Y₃MgO (R-3m), cadmium on the magnesium site (Cd_Mg), 1 in 7 | r2SCAN | energy of substitution: -0.70 eV
Mo₃Te₄ (R-3), phosphorus on the tellurium site (P_Te) (3-fold site), 1 in 16 | r2SCAN+SOC | energy of substitution: 0.97 eV
InCu₄Ca (F-43m), zirconium on the calcium site (Zr_Ca), 1 in 4 | SevenNet-l3i5 (machine-learned potential) | energy of substitution: -0.27 eV
silver(III) oxide (Fdd2), lead on the silver site (Pb_Ag), 1 in 12 | PBEsol | energy of substitution: -2.25 eV